Computed values

Compound	Space group	Method	Result
LuAP (lutetium orthoaluminate)	-	r2SCAN	electronic part of the relative permittivity at the r²SCAN level 3.83
6H-BaTcO3	P63/mmc	r2SCAN	magnetic moment per atom 0.00 Bohr magnetons per atom